Simulation summary

Task: estimate the DFT (LDA) result for CaIn2Te4 (I4/m).
Answer: θD from the mean sound velocity 147.3 K